First-principles data

DFT (r2SCAN) run on InHfSc2C [P4/mmm] finished: total DOS at the Fermi energy calculated with SOC = 0.39 per eV per atom
DFT (r2SCAN) run on FeMnTa2 [Fm-3m] finished: total DOS at the Fermi energy calculated with SOC = 0.50 per eV per atom, spin-orbit-corrected cohesive energy E_coh = 5.80 eV atom⁻¹
DFT (r2SCAN) run on Pt6MoNb [Pmm2] finished: total DOS at the Fermi energy calculated with SOC = 0.54 per eV per atom
DFT (r2SCAN) run on SnZn2Ag4 [I4/mmm] finished: total DOS at the Fermi energy calculated with SOC = 0.29 per eV per atom
r2SCAN+rVV10 run on Ca2PuTe3 [Immm] finished: total DOS at the Fermi energy calculated with SOC = 0.54 per eV per atom
DFT (r2SCAN) run on CoPt6Zn [P4/mmm] finished: total DOS at the Fermi energy calculated with SOC = 0.78 per eV per atom, spin-orbit-corrected cohesive energy E_coh = 4.86 eV atom⁻¹
DFT (r2SCAN) run on Ca2Au15Sn2 [R-3m] finished: total DOS at the Fermi energy calculated with SOC = 0.35 per eV per atom
DFT (r2SCAN) run on Ca7Sb3N2 [Cmmm] finished: total DOS at the Fermi energy calculated with SOC = 0.33 per eV per atom
DFT (r2SCAN) run on Sc2MgHf [P4/mmm] finished: total DOS at the Fermi energy calculated with SOC = 0.88 per eV per atom, spin-orbit-corrected cohesive energy E_coh = 3.96 eV atom⁻¹
DFT (r2SCAN) run on HfTiNb3 [Cmcm] finished: total DOS at the Fermi energy calculated with SOC = 1.51 per eV per atom, spin-orbit-corrected cohesive energy E_coh = 5.85 eV atom⁻¹
DFT (r2SCAN) run on Ti2WAu [P4/mmm] finished: total DOS at the Fermi energy calculated with SOC = 0.73 per eV per atom
DFT (r2SCAN) run on Au4Pd2Ca [I4/mmm] finished: total DOS at the Fermi energy calculated with SOC = 0.33 per eV per atom